{"formula": "LaAu10Bi intermetallic", "sg": "Pmmm", "xc": "DFT (r2SCAN)", "electrons per atom (filled shells, Bi 6s)": 2.0, "band centre from the Fermi level (filled shells, Bi 6s) [eV]": -10.93, "electrons per atom (filled shells, Bi 6p)": 3.3, "band centre from the Fermi level (filled shells, Bi 6p) [eV]": -2.55}
{"formula": "C11H11ClO3", "sg": "P21", "xc": "r2SCAN+rVV10", "electrons per atom (filled shells, C 2p)": 2.7, "band centre from the valence band top (filled shells, C 2p) [eV]": -5.49, "electrons per atom (filled shells, H 1s)": 0.6, "band centre from the valence band top (filled shells, H 1s) [eV]": -6.11, "electrons per atom (filled shells, O 2p)": 4.2, "band centre from the valence band top (filled shells, O 2p) [eV]": -5.42}
{"formula": "ordered Rb0.5K0.5TlI2", "sg": "P2/m", "xc": "r2SCAN+rVV10", "electrons per atom (filled shells, Tl 6p)": 0.9, "electrons per atom (filled shells, I 5p)": 5.5, "band centre from the valence band top (filled shells, I 5p) [eV]": -1.13}
{"formula": "magnesium manganese plutonium oxide Mg2MnPuO6", "sg": "R3", "xc": "r2SCAN+U", "electrons per atom (filled shells, O 2p)": 5.0, "band centre from the valence band top (filled shells, O 2p) [eV]": -2.96}
{"formula": "CsBa2Br5", "sg": "P21/c", "xc": "r2SCAN+rVV10", "electrons per atom (filled shells, Cs 5p)": 6.0, "band centre from the valence band top (filled shells, Cs 5p) [eV]": -6.48, "electrons per atom (filled shells, Ba 5p)": 6.0, "band centre from the valence band top (filled shells, Ba 5p) [eV]": -11.06, "electrons per atom (filled shells, Br 4p)": 5.8, "band centre from the valence band top (filled shells, Br 4p) [eV]": -0.98}
{"formula": "lanthanum cerium nickel germanide LaCeNi2Ge4", "sg": "Amm2", "xc": "DFT (r2SCAN)", "electrons per atom (filled shells, Ge 4p)": 2.8, "band centre from the Fermi level (filled shells, Ge 4p) [eV]": -3.12}
{"formula": "Sc4PTe2S", "sg": "P2/m", "xc": "DFT (r2SCAN)", "electrons per atom (filled shells, Te 5p)": 4.7, "band centre from the Fermi level (filled shells, Te 5p) [eV]": -3.89, "electrons per atom (filled shells, S 3p)": 4.8, "band centre from the Fermi level (filled shells, S 3p) [eV]": -5.53}
{"formula": "barium copper silicide BaCu2Si2", "sg": "Cmcm", "xc": "DFT (r2SCAN)", "electrons per atom (filled shells, Ba 5p)": 6.0, "band centre from the Fermi level (filled shells, Ba 5p) [eV]": -13.88, "electrons per atom (filled shells, Cu 3d)": 9.7, "band centre from the Fermi level (filled shells, Cu 3d) [eV]": -3.94, "electrons per atom (filled shells, Si 3p)": 3.4, "band centre from the Fermi level (filled shells, Si 3p) [eV]": -3.06}
{"formula": "lanthanum chromium germanide LaCrGe3", "sg": "P63/mmc", "xc": "DFT (r2SCAN)", "electrons per atom (filled shells, Ge 4s)": 1.3, "band centre from the Fermi level (filled shells, Ge 4s) [eV]": -9.06, "electrons per atom (filled shells, Ge 4p)": 2.7, "band centre from the Fermi level (filled shells, Ge 4p) [eV]": -3.36}
{"formula": "Mg2CoO4", "sg": "Fd-3m", "xc": "r2SCAN+U", "electrons per atom (filled shells, Co 3d)": 6.6, "band centre from the valence band top (filled shells, Co 3d) [eV]": -5.17, "electrons per atom (filled shells, O 2p)": 5.2, "band centre from the valence band top (filled shells, O 2p) [eV]": -2.09}
{"formula": "CsRbSnTe2Se", "sg": "C2/m", "xc": "r2SCAN+rVV10", "electrons per atom (filled shells, Sn 5p)": 2.2, "electrons per atom (filled shells, Te 5s)": 1.8, "band centre from the valence band top (filled shells, Te 5s) [eV]": -10.13, "electrons per atom (filled shells, Te 5p)": 4.7, "band centre from the valence band top (filled shells, Te 5p) [eV]": -1.38, "electrons per atom (filled shells, Se 4p)": 4.9}
{"formula": "TaNbVRu intermetallic", "sg": "F-43m", "xc": "DFT (r2SCAN)", "electrons per atom (filled shells, Ru 4d)": 7.2, "band centre from the Fermi level (filled shells, Ru 4d) [eV]": -3.23}
{"formula": "InPuBr4", "sg": "C2/c", "xc": "r2SCAN+U", "electrons per atom (filled shells, In 5s)": 1.9, "band centre from the valence band top (filled shells, In 5s) [eV]": -2.21, "electrons per atom (filled shells, In 5p)": 0.8, "electrons per atom (filled shells, Pu 6d)": 1.8, "electrons per atom (filled shells, Pu 5f)": 5.2, "band centre from the valence band top (filled shells, Pu 5f) [eV]": -0.99}
{"formula": "La6PtS3Se2", "sg": "C2/m", "xc": "r2SCAN+rVV10", "electrons per atom (filled shells, La 5d)": 2.1, "electrons per atom (filled shells, La 4f)": 0.2, "band centre from the Fermi level (filled shells, La 4f) [eV]": -2.71, "electrons per atom (filled shells, Pt 5d)": 8.9, "band centre from the Fermi level (filled shells, Pt 5d) [eV]": -3.61, "electrons per atom (filled shells, Se 4p)": 4.4}
{"formula": "Ti2CuSn intermetallic", "sg": "P4/mmm", "xc": "DFT (r2SCAN)", "electrons per atom (filled shells, Sn 5p)": 3.3, "band centre from the Fermi level (filled shells, Sn 5p) [eV]": -3.50}
{"formula": "AsFeGeO", "sg": "Pmc21", "xc": "DFT (r2SCAN)", "electrons per atom (filled shells, Fe 3d)": 6.4, "band centre from the Fermi level (filled shells, Fe 3d) [eV]": -3.41, "electrons per atom (filled shells, Ge 4s)": 1.5, "band centre from the Fermi level (filled shells, Ge 4s) [eV]": -7.73, "electrons per atom (filled shells, Ge 4p)": 1.7, "band centre from the Fermi level (filled shells, Ge 4p) [eV]": -4.37}